Simulation summary

Task: estimate the DFT-r2SCAN result for T2-MgAl$_2$C$_2$ (face: (0 0 1)).
Answer: share of the equilibrium shape on {0001} 26 %

Q: What does DFT-r2SCAN give for Sc2HCl (P3m1) (face: (0 0 1))?
A: The share of the equilibrium shape on {0001} is 28 %.

Q: What does DFT-r2SCAN give for Ti$_2$CH (P3m1) (face: (0 0 1))?
A: The share of the equilibrium shape on {0001} is 25 %.